Compound; Symmetry; Method; Enthalpy of formation [eV per atom]
Ruddlesden–Popper Cs2SnI2Cl2; I4/mmm; r2SCAN+rVV10; -1.60
BaGe2 (barium digermanide); Imma; r2SCAN; -0.56
Ta3C2N; R3m; r2SCAN; -0.84
LuO4N; Aem2; r2SCAN+D3; -1.79